Q: What does r²SCAN give for a Si vacancy with added H near the interface of nitrided SiO2 on 4H-SiC(11-20) (2.2 Å from interface 1, 4H-SiC side) (remark: one site in one model; the defect moves or rebonds away from this site; includes a wider rearrangement of the stack; not checked against measurements)?
A: The binding energy (positive if bound) relative to interstitial H 6.8 Å into the 4H-SiC (Fermi level at mid-gap of 4H-SiC) is 3.96 eV.